Compound, Symmetry, Case, Theory, Remark, Result
pristine NiAl (110) facet, -, "surface Al atom (bonded to 6 Ni and 4 Al, and to Cl of the adsorbate; level with the adsorbate-free surface's top heavy atom; one of 4 alike) beside reacted Cl2 (split into 2 × Cl (on Al and Ni)), surface concentration Γ = 1.08 nm⁻²", RPBE ΔSCF on r2SCAN+rVV10 geometries, "its lab check passed, but had no case like this; other products may be lower", core-level Al 2p3/2 binding-energy shift (relative to the substrate's own line) 0.17 eV
gas-phase dissociative electron attachment e⁻ + MoCp2(NH2)2 → MoCp2(NH2)⁻ + NH2, -, -, PBE0-D3(BJ)//ωB97X-D3(BJ), not checked against measurements, thermochemical threshold energy at 0 K 1.45 eV
dissociation of adsorbed SiH2 into adsorbed SiH and adsorbed H on the Si-terminated (021) surface of C49-TiSi2 (indexed with a < c < b), -, -, optB88-vdW//rev-vdW-DF2, the same calculation in rev-vdW-DF2 missed its lab check, activation barrier from the adsorbed reactant 0.29 eV
PbCdCa, P-62m, -, r2SCAN, -, lattice constant a 7.793 Å; lattice constant c 4.750 Å
single Pt atom on freestanding pristine monolayer 1H-MoTe2, -, -, rev-vdW-DF2 on r2SCAN+rVV10 geometries, the same calculation in r2SCAN+rVV10 missed its lab check, "binding energy (at its deepest site, against the free atom, positive if bound) 3.90 eV; energy relative to the free atom (at the transition state for passing through) -2.65 eV"
decomposition of surface-bound Ti(CH3) to Ti* and CH3* on Al-terminated Al3Ti (110), -, -, optB88-vdW//rev-vdW-DF2, the same calculation in rev-vdW-DF2 missed its lab check, activation barrier from the adsorbed reactant 0.93 eV
the gas-phase dissociative electron attachment e⁻ + YBr2(NH2) → YBr(NH2)⁻ + Br, -, -, CCSD(T)//ωB97X-D3(BJ), not checked against measurements, thermochemical threshold energy at 0 K 3.43 eV
amorphous Al2O3 with 7.2 OH/nm², -, "reaction O-H* + Mo(NtBu)2(NMe2)2 → O-Mo(NtBu)2(NMe2)* + HNMe2 (Mo(NtBu)2(NMe2)2 = bis(tert-butylimido)bis(dimethylamido)molybdenum) at a full inhibitor layer of aniline (bound by aniline + OH* → C6H6N* + H2O; 4.5 per nm²), in-plane cell area 1.11 nm², pressure of the gas 10 Pa", transition-state theory on ωB97M-V//r2SCAN+rVV10, "not checked against measurements; a surface atom is drawn up, over an unknown barrier; crowded by its periodic images; from a constrained structure, not a true saddle; one patch of a glass that a learned potential made; the slab has a lower form; with estimated vibrations", log10 of the rate constant of the reaction from the adsorbed state in s⁻¹ (250 °C) -85.9
borophosphosilicate glass with three B and two P to 14 Si (modelled as Si28B6P4O75), -, "reaction P-O + H2 → P-H + H-O of one molecule with one P-O bond, at one 1.56 Å bond picked as typical, with the attacked P bonded to 4 O, and the leaving O to 1 P and 1 Si at an angle of 147° to the bond", r2SCAN+rVV10, this method missed its lab check on reaction energies; the glass is a bond-switching model, "free energy of reaction (each gas at 1 bar, 25 °C) 0.76 eV; free energy of reaction (each gas at 1 bar, 400 °C) 1.25 eV; free energy of reaction (each gas at 1 bar, 900 °C) 1.92 eV"
gaseous GaH2Br⁻, -, "doublet, anion of: bromodihydridogallium", ωB97X-D3(BJ), -, zero-point energy 0.341 eV
CuAu-I ordered In0.5Ga0.5As, -, "Si replacing Ga, net charge +1 e, In/Ga ordering on alternate (001) planes, unlike the near-random real alloy", r2SCAN, -, Bader charge of As (mean over 4 atoms 2.4 Å from the defect's centre) -0.77 e; Bader charge of Ga (mean over 4 atoms 4.1 Å from the defect's centre) 0.68 e; Bader charge of In (mean over 7 atoms 4.2 Å from the defect's centre) 0.71 e
otherwise H-terminated 4H-SiC(0001), -, "band of the Si-H stretch of SiH bonded to three C (one mode per cell) at the reacting site before the step Cl* + H* → HCl(g) (at two neighbouring top atoms (Si-Cl and Si-H)), simulation cell of 1.0 nm²", r2SCAN+rVV10, -, harmonic wavenumber 2193 cm-1; anharmonic wavenumber (Morse estimate) 2116 cm-1; harmonic wavenumber with D in place of H 1577 cm-1
gas-phase dissociative electron attachment e⁻ + Ir(Me-amd)(CO) → Ir(CO) + Me-amd⁻, -, "Me-amd: N,N'-dimethylacetamidinato", B2GP-PLYP-D3(BJ)//ωB97X-D3(BJ), not checked against measurements, thermochemical threshold energy at 0 K 2.00 eV
low-density amorphous InGaZnO4 (5.53 g/cm³), -, "O atom (bonded to 1 In, 1 Ga and 1 Zn; 2.50 Å from the defect) at an O vacancy holding two H (charge +2; as one H on metal and a hydroxyl; the missing O was bonded to 1 In and 2 Ga; nearest metals Ga at 1.7 Å, In at 2.2 Å, Ga at 2.5 Å, Zn at 3.0 Å and Ga at 3.5 Å)", LAK on r2SCAN geometries, such values missed their lab check; a learned potential made the glass, quadrupole coupling C_Q of ¹⁷O 5.10 MHz
bixbyite Sc2O3, -, Zn at an interstitial site, DD-RSH-CAM, a lower state may be missing; the host's gap may be too wide; this method missed its lab check, transition level above valence band (+2/0) 5.60 eV; transition level below conduction band (+2/0) 1.68 eV
ordered In0.125Al0.875N, Cm, "Au replacing Al, chemically ordered alloy, 4b site, 4 N neighbors, mean bond length 1.90 Å", HSE06, -, "distance from the Au atom to its nearest neighbour, N (charge +1) 2.03 Å; displacement of the Au atom from the lattice site (charge +1) 0.32 Å; distance from the Au atom to its nearest neighbour, N (charge 0) 2.08 Å; displacement of the Au atom from the lattice site (charge 0) 0.21 Å; distance from the Au atom to its nearest neighbour, N (charge -1) 2.14 Å; displacement of the Au atom from the lattice site (charge -1) 0.14 Å"
α-quartz SiO2, P3221, "B on Si's site next to interstitial H, charge +1, spin 1/2, about C1 symmetry, nucleus: Si with 4 O at 1.59 to 1.71 Å, 1.71 Å from the atom with the most spin", PBEsol on HSE06 geometries, "HSE06, which gave the structure, may spread the hole too far; the isotropic part lacks core polarization", isotropic ²⁹Si hyperfine coupling a 16.7 MHz; axial ²⁹Si hyperfine coupling b (A∥ = a + 2b) -0.35 MHz
β-Si3N4(10-10) surface with 4.5 NH2/nm² and 4.5 NH/nm², -, "reaction N-H* + Hf(NMe2)4 → N-Hf(NMe2)3* + HNMe2 (first ligand exchange), surface supercell of 1.32 nm²", rev-vdW-DF2//r2SCAN+rVV10, r2SCAN+rVV10 missed its lab check on barriers, "activation barrier (from the adsorbed state) 0.29 eV; transition-state energy (relative to the separated reactants) -0.57 eV; reverse barrier (from the adsorbed products) 0.74 eV; overall barrier (largest rise from any state to a later one, desorption included) 0.73 eV"
amorphous Al2O3 with one added Sb atom, -, "ensemble mean over amorphous models, lowest-energy site in each", r2SCAN+rVV10 on r2SCAN geometries, not checked against measurements; a learned potential made the glass; charge or spin leaves the guest in some cells; an electronic state is unsure; inside a band, transition level above valence band (+4/+3) -0.36 eV
solid Sn3(Me)6S3, -, "P43212 molecular crystal, primitive cell of 4 formula units", rev-vdW-DF2, -, mean Sn-S bond length 2.463 Å; mean Sn-C bond length 2.162 Å; shortest intermolecular S-H contact 2.75 Å; shortest intermolecular H-H contact 2.16 Å; shortest intermolecular S-C contact 3.45 Å; shortest intermolecular Sn-S contact 3.39 Å
amorphous TiO2 with 4.1 OH/nm², -, "tricarbonyl(trimethylenemethane)ruthenium adsorbed on a full inhibitor layer of butanethiol (bound by BuSH + OH* → C4H9S* + H2O; 2.7 per nm²), less one molecule per cell,, supercell area of 1.46 nm²", r2SCAN+rVV10, not checked against measurements; one patch of a glass that a learned potential made, molecular adsorption energy (negative if bound) -0.61 eV
monoclinic ZrO2, -, four-coordinate oxygen site, HSE06, -, distance from O to Zr (the 4th nearest Zr) 2.24 Å; stretching force constant between O and Zr (the 4th nearest Zr) -0.1 eV/Å²; distance from O to O (the nearest O) 2.53 Å; stretching force constant between O and O (the nearest O) 4.7 eV/Å²; distance from O to O (the 2nd nearest O) 2.57 Å; stretching force constant between O and O (the 2nd nearest O) 4.2 eV/Å²
Mo, Im-3m, "cleavage on the (110) plane, cut between atomic planes 2.23 Å apart", RPBE on rescaled r2SCAN geometries, not checked against measurements, "relaxed work of separation (both faces together, in the 1×1 cell) 5.25 J/m²; rigid work of separation (both faces together, unrelaxed) 5.42 J/m²; peak traction (in rigid separation, estimated at r2SCAN's peak opening) 35.0 GPa"
reaction Mo(CO)6* → Mo(CO)5* + CO* on Si-terminated tetragonal MoSi2(112) precovered with 2.4 Cl per nm², -, A = 1.65 nm², RPBE//rev-vdW-DF2, it binds differently on the clean surface; the clean surface's cell may differ in width, "energy of the transition state less that on the clean surface, both relative to the gas 0.30 eV"